## amorphous InGaZnO4 generated with a cooling rate of 270 K/ps, O atom (bonded to 2 In, 1 Ga and 1 Zn; 3.82 Å from the defect) at an O vacancy (charge 0; the missing O was bonded to 3 In and 1 Ga; nearest metals In at 1.5 Å, In at 2.1 Å, In at 2.4 Å, Ga at 2.8 Å and In at 3.7 Å)
DFT (r2SCAN) results
remark: not checked against measurements; a learned potential made the glass; with the core hole its sign may differ
initial-state O 1s core-level shift (CLS) from the mean O binding energy in the defect-free film: -0.05 eV
initial-state ΔBE(O 1s) vs. the same atom without the defect: 0.12 eV

## α-cristobalite SiO2(101) surface with 4.9 single silanol groups per nm², band of the skeletal bend at CH bonded to two C and Hf (mixed with the bend of CH bonded to two C and Hf; skeletal bend at Hf bonded to five C, two N and O; the higher in wavenumber of 2 such; 2 modes per cell) at the reacting site after the step O-H* + HfCp(NMe2)3 → O-Hf(C5H5)(NMe2)2* + HNMe2, simulation cell of 1.6 nm²
DFT (PBEsol) results
remark: not checked against measurements; the product may have lower forms
absolute IR intensity A per cell (E-field perpendicular to the surface): 0.5 km/mol

## amorphous In-Ga-Zn oxide (In:Ga:Zn = 1:2:1), Zn atom (neighbours O at 1.96, 2.00 and 2.00 Å; H at 1.64 Å; nearest metal Zn at 2.89 Å; 1.64 Å from the defect) at an O vacancy holding two H (charge 0; as two H on metals; the missing O was bonded to 1 Ga and 3 Zn; nearest metals Zn at 1.7 Å, Zn at 1.9 Å, Zn at 1.9 Å, Ga at 2.4 Å and In at 3.5 Å)
LAK ΔSCF on r²SCAN geometries results
remark: not checked against measurements; a learned potential made the glass; includes a lasting rearrangement of the glass
ΔBE(Zn 2p) relative to the Zn mean in the defect-free film: 0.50 eV

## Cl-atom loss on electron ionization of gaseous ZnCl2(NH3) (products: ZnCl(NH3)⁺ + Cl + 2 e⁻)
ωB97M-V//ωB97X-D3(BJ) results
remark: not checked against measurements
0 K thermochemical threshold energy: 10.74 eV

## cubic W (Im-3m, No. 229), H substituting for W in an off-center position
DFT (PBEsol) results
remark: not checked against measurements
formation energy above that of the most favorable H site: 2.11 eV

## Ni(dmap)2 adsorbed on Al/Ni-terminated NiAl(110) precovered with 12.2 Al per nm², 1.64 nm² cell, dmap: 1-dimethylamino-2-propoxide
rev-vdW-DF2 results
net Bader charge of the adsorbate: -0.21 e
ΔΦ_ads: -1.29 eV
ω_max of the adsorbate (harmonic): 3069 cm-1

## rutile SnO2(110) fluorinated to a coverage of 9.3 F atoms/nm², ligand transfer F* + SiCl4 → Cl* + SiFCl3, which hands Cl to a top Sn atom (originally bonded to 5 O and 1 F), cell area 1.29 nm²
transition-state theory on rev-vdW-DF2//r²SCAN+rVV10 results
remark: r2SCAN+rVV10 missed its lab check on barriers; sensitive to the slab's thickness
log10 r (r in s⁻¹ per free site) from the gas phase at 1 Torr, 150 °C: -9.2
log10 r (r in s⁻¹ per free site) from the gas phase at 1 Torr, 250 °C: -7.3
log10 r (r in s⁻¹ per free site) from the gas phase at 1 Torr, 350 °C: -6.0
log10 of the rate constant (s⁻¹) from the adsorbed state at 150 °C: -1.7
log10 of the rate constant (s⁻¹) from the adsorbed state at 250 °C: 0.8
log10 of the rate constant (s⁻¹) from the adsorbed state at 350 °C: 2.5

## gaseous ScCl2⁻, singlet, anion of: scandium dichloride
ωB97X-D3(BJ) results
vibrational wavenumber in the harmonic approximation (mode 1 out of 4, lowest first): 25 cm-1
vibrational wavenumber in the harmonic approximation (mode 2 out of 4, lowest first): 29 cm-1
vibrational wavenumber in the harmonic approximation (mode 3 out of 4, lowest first): 264 cm-1
vibrational wavenumber in the harmonic approximation (mode 4 out of 4, lowest first): 398 cm-1

## Ag (Fm-3m), Te on Ag's site at the intrinsic stacking fault on (111), relative to its site in the bulk
RPBE on rescaled r²SCAN geometries (VASP) results
remark: not checked against measurements
segregation energy in a hexagonally stacked layer 1.2 Å from the fault centre: -0.040 eV
segregation energy in a cubic-stacked layer 3.6 Å from the fault centre: -0.019 eV

## gas-phase reaction Al(CH3)ClF → AlClF + CH3
PBE0-D3(BJ) results
remark: not checked against measurements
heat of reaction, ΔH, at 298 K: 340.3 kJ mol⁻¹
reaction entropy at 298 K and 1 bar: 147 J/(mol K)

## H/Si0.5Ge0.5(100)-(2×1) with 1 H on every dimer atom, reaction Si-H* + ZrCl4 → Si-ZrCl3* + HCl (ligand exchange on a hydrogen-ended surface), surface supercell of 1.22 nm²
HSE06-D3(BJ)//r²SCAN+rVV10 results
remark: not checked against measurements; one random arrangement of the alloy
activation barrier from the adsorbed state: 1.56 eV
ΔETS with reactants at infinite separation as reference: 0.81 eV
reverse activation energy from the adsorbed products: 0.19 eV
energetic span of the reaction path, desorption included (largest rise from any state to a later one): 1.77 eV

## a-Ga2O3, O atom (bonded to 3 Ga; 2.62 Å from the defect) at an O vacancy (charge +2; the missing O was bonded to 3 Ga; nearest metals Ga at 1.9 Å, Ga at 2.1 Å, Ga at 2.3 Å, Ga at 3.0 Å and Ga at 3.1 Å)
DFT (r2SCAN) results
remark: such values missed their lab check; a learned potential made the glass; includes a lasting rearrangement of the glass
nuclear quadrupole coupling constant C_Q of ¹⁷O: 5.83 MHz
quadrupolar asymmetry parameter ηQ: 0.54